At the AM05 level, tetragonal Pt₅Ni (P4/mmm) shows a cell volume per atom of 14 A^3/atom.
According to HSE06, PtAuSn4 (P4/mmm) (remark: without LO-TO splitting) has a highest optical phonon frequency at Γ of 167 cm-1.